InPbClI₂, Te on the I site in a sheet, doped with 25% tellurium by DFT (LDA) (remark: doubtful) → work function φ 4.99 eV
LiMoOsAl (F-43m), (110) surface, 6.4 Å film by DFT-HSE06 → work function φ 4.08 eV
(110)-oriented TaAu₂Cu surface (P4/mmm), 8.2 Å slab by DFT-HSE06 → work function φ 4.56 eV
TaPt5, (110) film, about 14 Å thick ({311} on the underlying cubic axes), with Ni for the outermost Pt by DFT-r2SCAN → work function φ 4.86 eV
(001)-oriented NiAu₂Zn₂ surface (C2/m), 5.3 Å slab by DFT (LDA) → work function φ 4.70 eV
CeRuAsO (P4/nmm), (100) surface, 4.1 Å film by MS-B86bl (remark: doubtful) → work function φ 4.00 eV
(0001)-oriented Rh₂In₃ surface (P3̄m1), 5.5 Å slab by TASK → work function φ 4.35 eV
Nb2Co3Sn (P63/mmc), (10-10) surface, 12.9 Å film by r2SCAN+rVV10 → work function φ 4.33 eV
Mn2CoSn (F-43m), (110) surface, 8.4 Å film by DFT (LDA) → work function φ 4.68 eV
(100)-oriented BaIr₄In₆ surface (I4̄2m), 10.5 Å slab by optB88-vdW → work function φ 3.90 eV
(100)-oriented WSi surface (P4/nmm), 11.0 Å slab by DFT-r2SCAN → work function φ 4.35 eV
YTiGe (I4/mmm), (100) surface, 6.0 Å film by DFT-r2SCAN → work function φ 3.67 eV